{"compound": "GeSc2Se4", "space_group": "R3m", "system": "Li(i)^{×} defect, vs. pure elements, 28 atoms/cell", "method": "rVV10", "E_f [eV]": -1.59}
{"compound": "CoFe6Si", "space_group": "P4/mmm", "system": "V(Si)^{×} defect, vs. pure elements, 32 atoms/cell", "method": "PBEsol", "E_f [eV]": 3.82}
{"compound": "NiScZn3", "space_group": "Pm-3m", "system": "Zn(i)^{×} defect, vs. pure elements, 30 atoms/cell", "method": "optB86b-vdW", "remark": "doubtful: it includes the strain energy of another functional's geometry", "E_f [eV]": 0.89}
{"compound": "CaCu4In", "space_group": "F-43m", "system": "In(Cu)^{×} defect, vs. pure elements, 24 atoms/cell", "method": "HSE06", "remark": "doubtful: it includes the strain energy of another functional's geometry", "E_f [eV]": 0.12}
{"compound": "Ga12TiY3", "space_group": "P4/mmm", "system": "Ga(i)^{×} defect, vs. pure elements, 32 atoms/cell", "method": "HSE06", "remark": "doubtful: it includes the strain energy of another functional's geometry", "E_f [eV]": 0.67}
{"compound": "SrMg6Zn4", "space_group": "P-6m2", "system": "neutral Zn vacancy (8-fold site), 33-atom cell, from the pure elements", "method": "HSE06", "remark": "doubtful: it includes the strain energy of another functional's geometry", "E_f [eV]": 0.99}
{"compound": "PdTe2Zr6", "space_group": "P31m", "system": "Pd(Zr)^{×} defect (12-fold site), vs. pure elements, 27 atoms/cell", "method": "HSE06", "remark": "doubtful: it includes the strain energy of another functional's geometry", "E_f [eV]": 0.22}
{"compound": "Ba2CuFO2", "space_group": "R-3m", "system": "V(O)^{×} defect, vs. pure elements, 42 atoms/cell", "method": "SevenNet-0 (machine-learned potential)", "E_f [eV]": 4.81}
{"compound": "Ge2SSnTe2", "space_group": "Pm", "system": "Sn(S)^{×} defect (next to 4 Ge and 2 Sn), vs. pure elements, 24 atoms/cell", "method": "PBEsol", "E_f [eV]": 1.47}
{"compound": "CaCu2GaGe", "space_group": "Imm2", "system": "neutral Ge-on-Cu antisite (5-fold site), 25-atom cell, from the pure elements", "method": "PBEsol", "E_f [eV]": -0.47}
{"compound": "AlAs8BGa6", "space_group": "Pm", "system": "Al(Ga)^{×} defect (site 5 of 6), vs. pure elements, 64 atoms/cell", "method": "PBEsol", "E_f [eV]": -0.24}
{"compound": "Mo4Si3Ta", "space_group": "C2/c", "system": "Mo(Ta)^{×} defect, vs. pure elements, 32 atoms/cell", "method": "HSE06", "remark": "doubtful: it includes the strain energy of another functional's geometry", "E_f [eV]": 0.08}
{"compound": "As5Ga3In4P2", "space_group": "R3m", "system": "V(As)^{×} defect (site 1 of 5), vs. pure elements, 42 atoms/cell", "method": "r2SCAN", "E_f [eV]": 2.59}
{"compound": "YC2 (yttrium dicarbide)", "space_group": "C2/m", "system": "V(C)^{×} defect (next to 1 C), 24-atom supercell, Y-rich conditions", "method": "PBEsol", "E_f [eV]": 0.41}
{"compound": "Pt3S2Se6Zr", "space_group": "P3m1", "system": "Li(i)^{×} defect, vs. pure elements, 36 atoms/cell", "method": "MS1", "remark": "doubtful: it includes the strain energy of another functional's geometry", "E_f [eV]": -1.38}
{"compound": "Hf3N2Sc", "space_group": "P-3m1", "system": "Sc(Hf)^{×} defect, vs. pure elements, 36 atoms/cell", "method": "r²SCAN+D3(BJ)", "remark": "doubtful: it includes the strain energy of another functional's geometry", "E_f [eV]": -0.04}
{"compound": "Au2RhY", "space_group": "P4/mmm", "system": "Rh(Au)^{×} defect, vs. pure elements, 32 atoms/cell", "method": "r²SCAN+SOC", "remark": "doubtful: it includes the strain energy of another functional's geometry", "E_f [eV]": -0.10}
{"compound": "Hf3Se9TeTi2", "space_group": "P3m1", "system": "V(Hf)^{×} defect (site 1 of 3), vs. pure elements, 45 atoms/cell", "method": "HSE06+D3(BJ)", "remark": "doubtful: it includes the strain energy of another functional's geometry", "E_f [eV]": 8.91}
{"compound": "Pb8S7Se", "space_group": "Cmmm", "system": "neutral Pb-on-S antisite (site 1 of 3), 32-atom cell, from the pure elements", "method": "r2SCAN", "remark": "doubtful: it includes the strain energy of another functional's geometry", "E_f [eV]": 3.44}
{"compound": "CaMg5Sc4", "space_group": "P4/mmm", "system": "neutral Sc-on-Mg antisite (site 1 of 3), 40-atom cell, from the pure elements", "method": "r²SCAN+D3(BJ)-ATM", "E_f [eV]": 0.52}
{"compound": "Pd15AuIn4", "space_group": "P4/mmm", "system": "neutral Pd vacancy (site 1 of 6), 40-atom cell, from the pure elements", "method": "r2SCAN", "E_f [eV]": 1.05}
{"compound": "Ag5Pt3", "space_group": "R-3m", "system": "H(i)^{×} defect, 32-atom supercell, Pt-rich conditions", "method": "r2SCAN", "remark": "doubtful", "E_f [eV]": -0.04}
{"compound": "Mg2N4SiSn", "space_group": "P21", "system": "V(N)^{×} defect (site 1 of 4), vs. pure elements, 32 atoms/cell", "method": "PBEsol", "E_f [eV]": 2.17}
{"compound": "ordered PtSe1.5Te0.5", "space_group": "P3m1", "system": "V(Pt)^{×} defect (site 2 of 4), vs. pure elements, 36 atoms/cell", "method": "HSE06+D3(BJ)", "remark": "doubtful: it includes the strain energy of another functional's geometry", "E_f [eV]": 3.11}
{"compound": "Cu7GaAl4", "space_group": "P-1", "system": "neutral Cu vacancy (next to 5 Al, 6 Cu and 1 Ga), 24-atom cell, from the pure elements", "method": "HSE06", "remark": "doubtful: it includes the strain energy of another functional's geometry", "E_f [eV]": 0.86}
{"compound": "Al2Ga6P7Sb", "space_group": "P1", "system": "V(P)^{×} defect (site 5 of 7), vs. pure elements, 32 atoms/cell", "method": "LDA", "remark": "doubtful: it includes the strain energy of another functional's geometry", "E_f [eV]": 3.43}
{"compound": "AuTi2V", "space_group": "P42/mmc", "system": "neutral vanadium-on-Ti antisite, vs. pure elements, 32 atoms/cell", "method": "r2SCAN", "E_f [eV]": 0.38}
{"compound": "Li4N6Si2Sr3", "space_group": "C2/m", "system": "V(Si)^{×} defect, vs. pure elements, 45 atoms/cell", "method": "r2SCAN", "E_f [eV]": 9.66}
{"compound": "BaGaZn3", "space_group": "I4mm", "system": "V(Ga)^{×} defect, vs. pure elements, 25 atoms/cell", "method": "r2SCAN", "E_f [eV]": 0.95}
{"compound": "ordered Cd0.25Zn0.75Te", "space_group": "P-4m2", "system": "V(Zn)^{×} defect (site 1 of 2), vs. pure elements, 32 atoms/cell", "method": "r2SCAN", "E_f [eV]": 2.67}
{"compound": "CoSc2Si2", "space_group": "P4/mbm", "system": "Co(Si)^{×} defect, vs. pure elements, 30 atoms/cell", "method": "SevenNet-0 (machine-learned potential)", "E_f [eV]": 1.65}
{"compound": "Nb2 Re1 S8 Ta1", "space_group": "Imm2", "system": "neutral antisite Re on the S sublattice (site 2 of 4), 24-atom cell, from the pure elements", "method": "rev-vdW-DF2", "remark": "doubtful: it includes the strain energy of another functional's geometry", "E_f [eV]": 4.70}